[HSE] BiAlWO6 [P3]: calculated minimum direct band gap = 3.52 eV
[HSE] cubic BH4Rb [F-43m]: calculated minimum direct band gap = 7.45 eV
[r²SCAN] CsIClF [Cm]: calculated minimum direct band gap = 3.03 eV
[HSE] Na2O7W2 [P-1]: calculated minimum direct band gap = 5.24 eV
[r2SCAN+rVV10] BaSnI4 [P2/c]: calculated minimum direct band gap = 2.79 eV
[HSE] Al2S4Te [I4/m]: calculated minimum direct band gap = 2.85 eV
[HSE] AuH2Pb4Rb3 [P-4m2]: calculated minimum direct band gap = 0.41 eV
[HSE] Ga4GeSiS4 [P3m1]: calculated minimum direct band gap = 1.36 eV